Calculated properties

compound, system, theory, remark, result
"lithium and titanium co-doped GaN, hexagonal BN-like polymorph with planarity enforced, 2.08% and 4.17% of cation sites respectively", "stress-free, Ga45Ti2LiN48 SQS supercell, one configuration", HSE06 on r²SCAN+rVV10 geometries, this method missed its lab check, calculated band gap (counting any defect levels) 2.8 eV
"magnesium- and silicon-codoped wurtzite AlN, with 8.33% and 8.33% of cation sites occupied, respectively", "uniform switching path through layered-hexagonal, (0001) film, ε_biax = 0%, one quasirandom Al40Mg4Si4N48 cell", HSE06 on r²SCAN+rVV10 geometries, -, calculated band gap (at the transition state) 4.6 eV